DFT results

hybrid DFT (HSE06) predicts that Ca on La's site in rhombohedral LaAlO3 (space group R-3c) (in its lowest form at each charge) (remark: rough, as the host's stress is far from linear; not checked against measurements) has a pressure coefficient of the (+1/0) transition level relative to the valence band maximum of -3 meV/GPa and a pressure derivative of the (+1/0) level depth below the conduction-band minimum of -6 meV/GPa.